Computed values

formula	symmetry	functional	result
Mg2Cu2In	C2/m	DFT (r2SCAN)	width of the hyperbolic region 0.00 eV; average imaginary part of the interband relative permittivity (800–2500 nm) 41
La2Pt4Ge3As	P-4m2	DFT (r2SCAN)	abs(CQ) for As 51.3 MHz; As NQR frequency ν_NQR (highest line) 25.6 MHz
Ba2Pd6As3	P-62m	DFT (r2SCAN)	avg. Bader vol. (Ba) 24.0 Å³; avg. Bader vol. (Pd) 19.8 Å³; avg. Bader vol. (As) 20.4 Å³
Ta2Ru3Ga	Cmmm	DFT (r2SCAN)	small-sphere absorption in water over the 400–700 nm range 6.4 μm²/μm³; small-sphere absorption in water over the 700–1350 nm range 4.1 μm²/μm³
YFe3Ge2	P63/mmc	DFT (r2SCAN)	yttrium electric field gradient (Vzz) -1.47 ×10²¹ V/m²; η of the EFG at Y 0.00; germanium electric field gradient (Vzz) 1.56 ×10²¹ V/m²; η of the EFG at Ge 0.00; abs(CQ) for Ge 7.37 MHz; Ge NQR frequency ν_NQR (highest line) 1.23 MHz
SrMgAg2Au4	R-3m	DFT (r2SCAN)	CIE L* 89; colour parameter a* -2; CIELAB yellow-blue coordinate b* 8; CIELAB chroma C* 9
Li2VI4	Cmmm	r²SCAN+U+rVV10	average volume per atom 29.4 Å3/atom
K3Au5Pb	Imma	DFT (r2SCAN)	average net Bader charge per K atom 0.77 e; average net Bader charge per Au atom -0.46 e; average net Bader charge per Pb atom -0.01 e
La2Ni3AgSb4	P-4m2	DFT (r2SCAN)	reflectance at a wavelength of 450 nm 44 %; reflectance at a wavelength of 550 nm 49 %; reflectance at a wavelength of 633 nm 52 %; reflectance at a wavelength of 650 nm 52 %
ordered Mg0.25Zn0.75F2	Cm	DFT (r2SCAN)	B/G ratio 4.56; vl 5.45 km/s; transverse sound velocity 2.25 km/s; average speed of sound 2.54 km/s; Debye temperature θD 320 K; κph,min 0.99 W m⁻¹ K⁻¹
low-temperature Mn4Al11	-	DFT (r2SCAN)	rigidity modulus 78.8 GPa; elastic modulus 184 GPa; Poisson coefficient 0.17; volumetric mass density 4.02 g/cc; bulk modulus B 92.1 GPa; universal elastic anisotropy (AU) 0.19
Sr3CaU2N6	C2/m	DFT (r2SCAN)	magnitude of the U spin magnetic moment with spin-orbit coupling 0.78 μB
LiBH4	Ama2	r²SCAN + spin-orbit coupling	valence-band spin splitting Δv 0.00 meV; magnitude of the conduction-band spin splitting 0.00 meV
Li6IrO6	R-3	DFT (r2SCAN)	average volume per atom 9.3 Å3/atom
Na3Pu2ZrS6	C2/m	DFT (r2SCAN)	net magnetic moment μ 0.92 Bohr magnetons per atom
TlMnBr4	P-1	r²SCAN+U+rVV10	in-plane conduction-band effective mass 1.2 mₑ; conduction-band density-of-states effective mass 1.5 mₑ; effective density of states at the conduction band edge at room temperature 4.8e+19 cm^-3; separation between the lowest conduction band and the next one of the same spin 2.71 eV; effective mass of a hole (m*h) 0.99 mₑ; in-plane hole effective mass m*h,∥ 0.67 mₑ